First-principles data

When LaZnPO (space group P4/nmm, tetragonal) is calculated with phonons at Γ and the response to a field (r²SCAN+rVV10), the static permittivity, as AMSET was given it is 22.7 and the polar phonon's effective energy is 42 meV.